Calculated properties

epsilon-iron oxyhydroxide | r2SCAN+U | largest altermagnetic splitting 0.44 eV | mean altermagnetic splitting 0.089 eV | lead of the best altermagnetic order over the best other 37.8 meV per magnetic atom
Sc2MoN3 (C222) | r2SCAN | largest altermagnetic splitting 0.28 eV | mean altermagnetic splitting 0.040 eV | lead of the best altermagnetic order over the best other 36.8 meV per magnetic atom